DFT results

scheelite-type sodium technetate(VII) / DFT (r2SCAN) / formation enthalpy -1.78 eV atom⁻¹
Tm3CS2 [#71] / DFT (r2SCAN) / formation enthalpy -1.82 eV atom⁻¹